DFT (PBE) run on Cd3Ga2O6 (R3m) finished: average volume per atom = 14 Å³/atom
DFT-LDA run on 2H-MoSe2 (P63/mmc), at 1 GPa finished: bulk modulus B = 63 GPa [measured: MoSe2 (P63/mmc) at ambient pressure: bulk modulus 45.7 GPa]